DFT results

MoN3Nb2 (P-6m2, No. 187), neutral vacant Mo site, 48-atom supercell; r2SCAN meta-GGA; mean outward shift of the defect site's first shell of neighbours: 0.070 Å; largest shift of a host atom: 0.090 Å